SiGe (F-43m) with Tl on 1.56% of the Ge sites (3.7×10²⁰ cm⁻³), ordered alloy, periodic array of neutral dopants, at the undoped r2SCAN lattice, no spin-orbit coupling by TASK on r²SCAN geometries (remark: not checked against measurements) -> zone-folding-corrected Fermi velocity ratio v$_F$(doped)/v$_F$(undoped band) 0.93, Fermi-surface spectral weight of the unfolded band 78 %, Tl-derived fraction of the band at the Fermi level E$_F$ 6.8 %, pre-doping band weight on the replaced atom at E$_F$ 1.0 %
ZnO (hexagonal, P63mc) with 6.25% Si occupancy on the Zn site (2.6×10²¹ cm⁻³), neutral dopants on a regular lattice, r2SCAN cell of the dopant-free crystal, SOC off by TASK on r²SCAN geometries (remark: not checked against measurements) -> zone-folding-corrected Fermi velocity ratio v$_F$(doped)/v$_F$(undoped band) 0.96, Fermi-surface spectral weight of the unfolded band 71 %, Si-derived fraction of the band at the Fermi level E$_F$ 2.0 %, pre-doping band weight on the replaced atom at E$_F$ 2.6 %
Ge-doped Si (Fd-3m, 7.7×10²⁰ cm⁻³, 1.56 at.% substitutional Ge), neutral dopants on a regular lattice, r2SCAN cell of the dopant-free crystal, SOC off by HSE06 on r²SCAN geometries (remark: not checked against measurements) -> conduction band velocity normalized to the undoped band's at the level one electron per dopant would reach (corrected for the dopant array's band folding) 1, conduction-band unfolding weight at the nominal Fermi energy for one electron per impurity 99 %, relative Ge weight in conduction-band states at the one-electron-per-dopant filling level 2.0 %, wavefunction weight of the undoped conduction band on the replaced atom, at the nominal Fermi level for one electron per impurity atom 1.6 %
monoclinic β-Ga$_2$O$_3$ (C2/m) with 4.17% of the Ga atoms replaced by Nb (1.6×10²¹ cm⁻³), periodically repeated neutral dopants, site with 6 O neighbors and point symmetry m, r2SCAN lattice constants of the pristine host, no SOC by DFT (r2SCAN) (remark: not checked against measurements; dopant states pin the Fermi level, so the carrier count is an estimate) -> band velocity relative to the undoped band's (corrected for the array's band folding, conduction band, at the level that 0.5 electrons per dopant would reach) 0.95, spectral weight kept by the unfolded band (conduction band, at the level that 0.5 electrons per dopant would reach) 90 %, share of the band on Nb (conduction band, at the level that 0.5 electrons per dopant would reach) 4.6 %, share of the band on the replaced atom before doping (conduction band, at the level that 0.5 electrons per dopant would reach) 2.2 %
B-doped Si (Fd-3m, 9.2×10²⁰ cm⁻³, 1.85 at.% substitutional B), neutral dopants on a regular lattice, r2SCAN cell of the dopant-free crystal, SOC off by LAK on r²SCAN geometries (remark: not checked against measurements) -> zone-folding-corrected Fermi velocity ratio v$_F$(doped)/v$_F$(undoped band) 1, Fermi-surface spectral weight of the unfolded band 99 %, B-derived fraction of the band at the Fermi level E$_F$ 2.6 %, pre-doping band weight on the replaced atom at E$_F$ 1.9 %
SiGe:Sn (F-43m, [Sn] = 1.5×10²¹ cm⁻³, 6.25% of the Ge sublattice), chemically ordered alloy, periodic neutral impurities, r2SCAN lattice of the undoped host, spin-orbit coupling neglected by DFT (r2SCAN) (remark: not checked against measurements) -> conduction band velocity normalized to the undoped band's at the level one electron per dopant would reach (corrected for the dopant array's band folding) 1, conduction-band unfolding weight at the nominal Fermi energy for one electron per impurity 98 %, relative Sn weight in conduction-band states at the one-electron-per-dopant filling level 3.6 %, wavefunction weight of the undoped conduction band on the replaced atom, at the nominal Fermi level for one electron per impurity atom 3.2 %
InGaZnO4 (R3m) with Tl on 25% of the In sites (3.1×10²¹ cm⁻³), crystal with Ga and Zn in separate layers, periodic array of neutral dopants, at the undoped r2SCAN lattice, no spin-orbit coupling by DFT (r2SCAN) (remark: not checked against measurements) -> conduction band velocity normalized to the undoped band's at the level one electron per dopant would reach (corrected for the dopant array's band folding) 0.98, conduction-band unfolding weight at the nominal Fermi energy for one electron per impurity 73 %, relative Tl weight in conduction-band states at the one-electron-per-dopant filling level 26 %, wavefunction weight of the undoped conduction band on the replaced atom, at the nominal Fermi level for one electron per impurity atom 6.0 %
Ge (Fd-3m) with B on 1.56% of the Ge sites (6.8×10²⁰ cm⁻³), periodic array of neutral dopants, at the undoped r2SCAN lattice, no spin-orbit coupling, conduction band edge taken at L by TASK on r²SCAN geometries (remark: not checked against measurements) -> zone-folding-corrected Fermi velocity ratio v$_F$(doped)/v$_F$(undoped band) 0.99, Fermi-surface spectral weight of the unfolded band 99 %, B-derived fraction of the band at the Fermi level E$_F$ 1.1 %, pre-doping band weight on the replaced atom at E$_F$ 1.6 %
3C-SiC:Sn (F-43m, 0.926% of C sites, [Sn] = 4.5×10²⁰ cm⁻³), neutral dopants on a regular lattice, r2SCAN cell of the dopant-free crystal, SOC off by DFT (r2SCAN) (remark: not checked against measurements) -> conduction band velocity normalized to the undoped band's at the level one electron per dopant would reach (corrected for the dopant array's band folding) 1, conduction-band unfolding weight at the nominal Fermi energy for one electron per impurity 92 %, relative Sn weight in conduction-band states at the one-electron-per-dopant filling level 1.8 %, wavefunction weight of the undoped conduction band on the replaced atom, at the nominal Fermi level for one electron per impurity atom 0.3 %
La-doped InGaZnO$_4$ (R3m, 25% of Zn sites substituted, 3.1×10²¹ cm⁻³), crystal with separate Ga and Zn layers, neutral dopants in a periodic supercell, undoped r2SCAN lattice parameters, without SOC by HSE06 on r²SCAN geometries (remark: not checked against measurements) -> zone-folding-corrected Fermi velocity ratio v$_F$(doped)/v$_F$(undoped band) 1.02, Fermi-surface spectral weight of the unfolded band 85 %, La-derived fraction of the band at the Fermi level E$_F$ 3.7 %, pre-doping band weight on the replaced atom at E$_F$ 2.0 %
4H-SiC (P63mc) with Ga on 1.56% of the C sites (7.6×10²⁰ cm⁻³), periodic array of neutral dopants, site beside 4 Si (hexagonal), at the undoped r2SCAN lattice, site symmetry 3m, no spin-orbit coupling by HSE06 on r²SCAN geometries (remark: not checked against measurements; another form is close in energy, and other methods may prefer it) -> band velocity relative to the undoped band's (corrected for the array's band folding, valence band, at the level that one hole per dopant would reach) 0.93, retained spectral weight of the unfolded valence band at the energy corresponding to one hole per dopant 79 %, share of the band on Ga (valence band, at the level that one hole per dopant would reach) 0.6 %, share of the band on the replaced atom before doping (valence band, at the level that one hole per dopant would reach) 1.2 %
Si$_3$Ge in the P-4m2 structure with 2.08% substitution of Si by Sb (7.5×10²⁰ cm⁻³), ordered alloy, periodic array of neutral dopants, site beside 2 Si and 2 Ge, at the undoped r2SCAN lattice, site symmetry mm2, no spin-orbit coupling by TASK on r²SCAN geometries (remark: not checked against measurements; another form is close in energy, and other methods may prefer it) -> zone-folding-corrected Fermi velocity ratio v$_F$(doped)/v$_F$(undoped band) 1, Fermi-surface spectral weight of the unfolded band 97 %, Sb-derived fraction of the band at the Fermi level E$_F$ 5.0 %, pre-doping band weight on the replaced atom at E$_F$ 1.5 %
W-doped InGaZnO$_4$ (R3m, 11.1% of Zn sites substituted, 1.4×10²¹ cm⁻³), Ga/Zn layer-ordered crystal, periodic neutral dopants on C$_s$ sites, pristine r2SCAN cell, no SOC by DFT (r2SCAN) (remark: not checked against measurements) -> zone-folding-corrected Fermi velocity ratio v$_F$(doped)/v$_F$(undoped band) 1, Fermi-surface spectral weight of the unfolded band 96 %, W-derived fraction of the band at the Fermi level E$_F$ 1.5 %, pre-doping band weight on the replaced atom at E$_F$ 1.1 %
Al-doped 4H-SiC (P6₃mc, 1.3×10²¹ cm⁻³, 2.78% of C sites substituted), neutral impurity under periodic boundary conditions, cubic-like (k) site surrounded by 4 Si, site-symmetry group 3m, cell held at the undoped r2SCAN lattice, without spin-orbit coupling by TASK on r²SCAN geometries (remark: not checked against measurements; another form is close in energy, and other methods may prefer it) -> band velocity relative to the undoped band's (corrected for the array's band folding, valence band, at the level that one hole per dopant would reach) 0.95, retained spectral weight of the unfolded valence band at the energy corresponding to one hole per dopant 76 %, share of the band on Al (valence band, at the level that one hole per dopant would reach) 0.3 %, share of the band on the replaced atom before doping (valence band, at the level that one hole per dopant would reach) 2.0 %
Te-doped 4H-SiC (P6₃mc, 1.56% of Si sites substituted, 7.6×10²⁰ cm⁻³), ordered array of neutral impurities on hexagonal (h) sites, 4 nearest-neighbor C, pure host's r2SCAN lattice, local symmetry 3m, spin-orbit coupling neglected by TASK on r²SCAN geometries (remark: not checked against measurements; another form is close in energy, and other methods may prefer it) -> conduction band velocity normalized to the undoped band's at the level one electron per dopant would reach (corrected for the dopant array's band folding) 0.93, conduction-band unfolding weight at the nominal Fermi energy for one electron per impurity 76 %, relative Te weight in conduction-band states at the one-electron-per-dopant filling level 6.5 %, wavefunction weight of the undoped conduction band on the replaced atom, at the nominal Fermi level for one electron per impurity atom 1.1 %
Fd-3m diamond containing 1.4×10²¹ cm⁻³ of substitutional N (0.781% of all C sites), regular array of uncharged dopant atoms, r2SCAN-optimized cell of the undoped host, site point group 3m, spin-orbit effects omitted by TASK on r²SCAN geometries (remark: not checked against measurements) -> conduction band velocity normalized to the undoped band's at the level one electron per dopant would reach (corrected for the dopant array's band folding) 0.99, conduction-band unfolding weight at the nominal Fermi energy for one electron per impurity 79 %, relative N weight in conduction-band states at the one-electron-per-dopant filling level 2.7 %, wavefunction weight of the undoped conduction band on the replaced atom, at the nominal Fermi level for one electron per impurity atom 0.8 %
Sn-doped InGaZnO$_4$ (R3m, 25% of In sites substituted, 3.1×10²¹ cm⁻³), crystal with separate Ga and Zn layers, neutral dopants in a periodic supercell, undoped r2SCAN lattice parameters, without SOC by LAK on r²SCAN geometries (remark: not checked against measurements) -> zone-folding-corrected Fermi velocity ratio v$_F$(doped)/v$_F$(undoped band) 1, Fermi-surface spectral weight of the unfolded band 95 %, Sn-derived fraction of the band at the Fermi level E$_F$ 9.6 %, pre-doping band weight on the replaced atom at E$_F$ 5.9 %
rhombohedral (R3m) InGaZnO$_4$ in which 4% of the Ga is replaced by Zr ([Zr] = 4.9×10²⁰ cm⁻³), crystal with separate Ga and Zn layers, neutral dopants in a periodic supercell, undoped r2SCAN lattice parameters, without SOC by DFT (r2SCAN) (remark: not checked against measurements) -> zone-folding-corrected Fermi velocity ratio v$_F$(doped)/v$_F$(undoped band) 0.98, Fermi-surface spectral weight of the unfolded band 99 %, Zr-derived fraction of the band at the Fermi level E$_F$ 0.3 %, pre-doping band weight on the replaced atom at E$_F$ 0.6 %
3C-SiC (F-43m) with Sb on 1.56% of the C sites (7.6×10²⁰ cm⁻³), periodic array of neutral dopants, at the undoped r2SCAN lattice, no spin-orbit coupling by DFT (r2SCAN) (remark: not checked against measurements) -> zone-folding-corrected Fermi velocity ratio v$_F$(doped)/v$_F$(undoped band) 1.01, Fermi-surface spectral weight of the unfolded band 85 %, Sb-derived fraction of the band at the Fermi level E$_F$ 3.4 %, pre-doping band weight on the replaced atom at E$_F$ 0.4 %
In2O3 (Ia-3) with F on 4.17% of the O sites (1.9×10²¹ cm⁻³), periodic array of neutral dopants, at the undoped r2SCAN lattice, no spin-orbit coupling by DFT (r2SCAN) (remark: not checked against measurements) -> zone-folding-corrected Fermi velocity ratio v$_F$(doped)/v$_F$(undoped band) 1, Fermi-surface spectral weight of the unfolded band 98 %, F-derived fraction of the band at the Fermi level E$_F$ 1.0 %, pre-doping band weight on the replaced atom at E$_F$ 1.9 %
SiGe (F-43m) with N on 3.7% of the Si sites (8.7×10²⁰ cm⁻³), ordered alloy, periodic array of neutral dopants, at the undoped r2SCAN lattice, no spin-orbit coupling by HSE06 on r²SCAN geometries (remark: not checked against measurements) -> conduction band velocity normalized to the undoped band's at the level one electron per dopant would reach (corrected for the dopant array's band folding) 0.91, conduction-band unfolding weight at the nominal Fermi energy for one electron per impurity 60 %, relative N weight in conduction-band states at the one-electron-per-dopant filling level 11 %, wavefunction weight of the undoped conduction band on the replaced atom, at the nominal Fermi level for one electron per impurity atom 1.7 %
3C-SiC (F-43m) with Al on 1.56% of the C sites (7.6×10²⁰ cm⁻³), periodic array of neutral dopants, at the undoped r2SCAN lattice, no spin-orbit coupling by DFT (r2SCAN) (remark: not checked against measurements) -> band velocity relative to the undoped band's (corrected for the array's band folding, valence band, at the level that one hole per dopant would reach) 0.86, retained spectral weight of the unfolded valence band at the energy corresponding to one hole per dopant 80 %, share of the band on Al (valence band, at the level that one hole per dopant would reach) 0.5 %, share of the band on the replaced atom before doping (valence band, at the level that one hole per dopant would reach) 1.1 %
Si$_3$Ge in the P-4m2 structure with 3.12% substitution of Ge by Al (3.8×10²⁰ cm⁻³), chemically ordered alloy, periodic neutral impurities, r2SCAN lattice of the undoped host, spin-orbit coupling neglected by LAK on r²SCAN geometries (remark: not checked against measurements) -> zone-folding-corrected Fermi velocity ratio v$_F$(doped)/v$_F$(undoped band) 0.96, Fermi-surface spectral weight of the unfolded band 90 %, Al-derived fraction of the band at the Fermi level E$_F$ 2.6 %, pre-doping band weight on the replaced atom at E$_F$ 1.1 %
heavily doped GaAs (F-43m) with 3.12% substitution of Ga by Mg ([Mg] = 6.9×10²⁰ cm⁻³), neutral dopants on a regular lattice, r2SCAN cell of the dopant-free crystal, SOC off by TASK on r²SCAN geometries (remark: not checked against measurements) -> zone-folding-corrected Fermi velocity ratio v$_F$(doped)/v$_F$(undoped band) 0.95, Fermi-surface spectral weight of the unfolded band 95 %, Mg-derived fraction of the band at the Fermi level E$_F$ 0.5 %, pre-doping band weight on the replaced atom at E$_F$ 0.8 %
SnO$_2$ (P42/mnm) with a substitutional lead concentration of 1.7×10²¹ cm⁻³ (6.25% of the tin positions), neutral dopants on a regular lattice, r2SCAN cell of the dopant-free crystal, SOC off by TASK on r²SCAN geometries (remark: not checked against measurements) -> conduction band velocity normalized to the undoped band's at the level one electron per dopant would reach (corrected for the dopant array's band folding) 0.91, conduction-band unfolding weight at the nominal Fermi energy for one electron per impurity 57 %, relative Pb weight in conduction-band states at the one-electron-per-dopant filling level 30 %, wavefunction weight of the undoped conduction band on the replaced atom, at the nominal Fermi level for one electron per impurity atom 3.3 %
Bi-doped Ge (Fd-3m, 8.1×10²⁰ cm⁻³, 1.85 at.% substitutional Bi), periodically repeated neutral dopants, lattice constants fixed at the undoped r2SCAN values, no SOC, L-point conduction band edge by HSE06 on r²SCAN geometries (remark: not checked against measurements) -> zone-folding-corrected Fermi velocity ratio v$_F$(doped)/v$_F$(undoped band) 0.99, Fermi-surface spectral weight of the unfolded band 92 %, Bi-derived fraction of the band at the Fermi level E$_F$ 5.4 %, pre-doping band weight on the replaced atom at E$_F$ 1.9 %
B-doped Ge (Fd-3m, 2.0×10²⁰ cm⁻³, 0.463 at.% substitutional B), periodically repeated neutral dopants, lattice constants fixed at the undoped r2SCAN values, no SOC, L-point conduction band edge by TASK on r²SCAN geometries (remark: not checked against measurements) -> zone-folding-corrected Fermi velocity ratio v$_F$(doped)/v$_F$(undoped band) 0.99, Fermi-surface spectral weight of the unfolded band 100 %, B-derived fraction of the band at the Fermi level E$_F$ 0.4 %, pre-doping band weight on the replaced atom at E$_F$ 0.5 %
heavily doped SiGe (F-43m) with 3.7% substitution of Ge by In ([In] = 8.7×10²⁰ cm⁻³), chemically ordered alloy, periodic neutral impurities, r2SCAN lattice of the undoped host, spin-orbit coupling neglected by TASK on r²SCAN geometries (remark: not checked against measurements) -> zone-folding-corrected Fermi velocity ratio v$_F$(doped)/v$_F$(undoped band) 0.98, Fermi-surface spectral weight of the unfolded band 79 %, In-derived fraction of the band at the Fermi level E$_F$ 9.5 %, pre-doping band weight on the replaced atom at E$_F$ 2.2 %
InP (F-43m) with Sn on 3.12% of the In sites (6.1×10²⁰ cm⁻³), periodic array of neutral dopants, at the undoped r2SCAN+rVV10 lattice, no spin-orbit coupling by DFT (r2SCAN) (remark: not checked against measurements) -> zone-folding-corrected Fermi velocity ratio v$_F$(doped)/v$_F$(undoped band) 0.96, Fermi-surface spectral weight of the unfolded band 95 %, Sn-derived fraction of the band at the Fermi level E$_F$ 5.4 %, pre-doping band weight on the replaced atom at E$_F$ 1.9 %
Se-doped ZnO (P63mc, 1.39% of O sites substituted, 5.9×10²⁰ cm⁻³), neutral dopants on a regular lattice, r2SCAN cell of the dopant-free crystal, SOC off by LAK on r²SCAN geometries (remark: not checked against measurements) -> conduction band velocity normalized to the undoped band's at the level one electron per dopant would reach (corrected for the dopant array's band folding) 1, conduction-band unfolding weight at the nominal Fermi energy for one electron per impurity 97 %, relative Se weight in conduction-band states at the one-electron-per-dopant filling level 0.9 %, wavefunction weight of the undoped conduction band on the replaced atom, at the nominal Fermi level for one electron per impurity atom 0.7 %
heavily doped InP (F-43m) with 3.12% substitution of P by Ge ([Ge] = 6.1×10²⁰ cm⁻³), non-SOC calculation, ordered array of charge-neutral dopants, undoped r2SCAN+rVV10 cell parameters by TASK on r²SCAN geometries (remark: not checked against measurements; the mass is rough, as the band is strongly mixed) -> zone-folding-corrected Fermi velocity ratio v$_F$(doped)/v$_F$(undoped band) 0.99
germanium-doped β-Ga$_2$O$_3$ (C2/m) at a doping level of 6.3×10²⁰ cm⁻³ (1.67% of the gallium sites), periodically repeated neutral dopants, site with 4 O neighbors and point symmetry m, r2SCAN lattice constants of the pristine host, no SOC by LAK on r²SCAN geometries (remark: not checked against measurements; another form is close in energy, and other methods may prefer it) -> zone-folding-corrected Fermi velocity ratio v$_F$(doped)/v$_F$(undoped band) 1, Fermi-surface spectral weight of the unfolded band 98 %, Ge-derived fraction of the band at the Fermi level E$_F$ 2.1 %, pre-doping band weight on the replaced atom at E$_F$ 0.8 %